Computed values

Task: estimate the DD-PBE0 on HSE06 geometries result for carbon on the silicon site next to a hydrogen interstitial in 3C-SiC (F-43m) (3C polytype, charge 0, spin 1/2, about C3v symmetry, nucleus: C with 1 H at 1.09 Å and 3 Si at 1.85 Å, 2.74 Å from the atom with the most spin).
Answer: A_iso(¹³C) 42.7 MHz, b(¹³C) (where A∥ = a + 2b) 4.24 MHz and site spin magnetisation (Voronoi-cell integration) 0.035 electrons